First-principles data

With PBEsol, we obtain for TaV3Pt4 (space group I4/mmm) a N(E) within ~0.4 eV of E_F of 0.788 states/eV per atom, an arithmetic mean of the Voigt and Reuss shear moduli of 153.0 GPa, a modulus of elasticity (Hill average) of 386.0 GPa, a highest Gamma-point phonon wavenumber of the calculated cell of 269.3 cm⁻¹, an alloy formation enthalpy from the P4/mmm parent compounds VPt and TaPt of 8.348 meV atom⁻¹ and a ν_H of 0.262.
Calculations on ordered Sc2Te1.75S1.25 (space group C2) with GW (G0W0 from r2SCAN) yield a theoretical smallest direct gap of 1.410 eV.
With LDA, we obtain for In4Al3P6As (space group R3m) a ΔE_f of -0.36 eV atom⁻¹.
With PBEsol+SOC, we obtain for BaCoSO (space group P21/m) a net magnetic moment μ of 0.00 μ_B/atom.
Calculations on AlTe (space group R-3m) (started as R-3m) with r2SCAN+D3(BJ) yield a calculated density of 4.096 g/cc, an average distance from each atom to its closest neighbor of 2.608 Å, a cell parameter a of 4.092 Å, a lattice constant c of 25.93 Å and a shortest Al nearest-neighbor distance of 2.541 Å.
Calculations on ordered ZnSiPSb0.5As0.5 (space group P1) with PBEsol yield a directionally averaged hole effective mass (harmonic mean) of 0.182 mₑ, an arithmetic mean of the Voigt and Reuss shear moduli of 45.20 GPa, a modulus of elasticity (Hill average) of 113.4 GPa, a highest Gamma-point phonon wavenumber of the calculated cell of 463.4 cm⁻¹, an alloy formation enthalpy from the Cc parent compounds ZnSiPAs and ZnSiPSb of 12.11 meV atom⁻¹ and a ν_H of 0.254.
Calculations on Au2AgIn2Sn (space group P-4m2) (-1.5% biaxial strain in the (001) plane) with HSE06 (remark: without LO-TO splitting) yield a highest phonon wavenumber at q = 0 (without LO–TO splitting) of 149 cm⁻¹.
With BLYP, we obtain for Sc4Zn3Si (space group R-3m) (remark: doubtful: it includes the strain energy of another functional's geometry) a ΔE_f of -0.42 eV atom⁻¹.
Calculations on Cs4AuAgAs2 (space group C2/m) with r2SCAN yield an average electron effective mass of 0.41 mₑ.
With HSE06, we obtain for Mg2HgO3 (space group P42/mmc) a volume per atom of 16.9 Å³ per atom.
Calculations on In2Al2NSb3 (space group Pmm2) with LDA yield a N(E) within ~0.4 eV of E_F of 0.198 states/eV per atom.
Calculations on Sn3C5 (space group P-43m) with LDA yield a lowest ω_opt(Γ) (< 0 if imaginary) of 159.0 cm⁻¹.
Calculations on Pt9Cd2In (space group P-3m1) with PBEsol yield a K_0 of 226 GPa.
With PBEsol, we obtain for rutile VO2 (space group P42/mnm) (-0.75% biaxial strain in the (110) plane) a lowest ω_opt(Γ) (< 0 if imaginary) of -224.8 cm⁻¹.
Calculations on Te5Se3O16 (space group Pm) with SCAN+rVV10 (remark: doubtful) yield a directionally averaged hole effective mass (harmonic mean) of 1.179 mₑ.
Calculations on NaHTe (space group P21/m) with PBEsol (remark: doubtful) yield a directionally averaged hole effective mass (harmonic mean) of 0.589 mₑ.
With MACE-MPA-0 (machine-learned potential), we obtain for Ba2ZrTaO6 (space group P4/mmm) an arithmetic mean of the Voigt and Reuss shear moduli of 75.39 GPa, a modulus of elasticity (Hill average) of 193.6 GPa, an elastic stiffness coefficient c11 of 244.9 GPa, an elastic stiffness coefficient c12 of 112.8 GPa, an elastic stiffness coefficient c13 of 88.05 GPa and an elastic stiffness coefficient c33 of 275.5 GPa.
Calculations on Rb4HCl3 (space group Pm-3m) with r2SCAN0 yield a theoretical electronic band gap of 5.25 eV.
With PBEsol, we obtain for RhAlCu4 (space group P4/mmm) a ΔE_f of -0.07 eV atom⁻¹.
Calculations on K3Ag2AuCl6 (space group C2/m) with BEEF-vdW (remark: doubtful: it relaxed to a cell whose proportions differ from the given one's by over 8%) yield a ΔE_f of -1.32 eV atom⁻¹.
Calculations on Co7Al (space group Fm-3m) (-0.75% uniaxial strain along [001]) with PBEsol yield a N(E) within ~0.2 eV of E_F of 1.320 states/eV per atom, an electron spin polarization in an energy window around E_F of -61.88 %, a largest local spin magnetic moment μ_spin of 1.464 μ_B, a strain energy of 0.270 meV atom⁻¹ and a uniaxial stress σ (positive in tension) of -1.031 GPa.
Calculations on Bi2Te3-type In2Te3 (space group R-3m) (+1.2% uniaxial strain along [0001]) with r2SCAN-L yield a N(E) within ~0.2 eV of E_F of 0.267 states/eV per atom.
Calculations on Sr4Zn (space group Pm-3m) with PBEsol yield a ΔE_f of 0.02 eV atom⁻¹.
Calculations on Mg6HgS6Se (space group R3m) with TASK yield a theoretical smallest direct gap of 2.296 eV.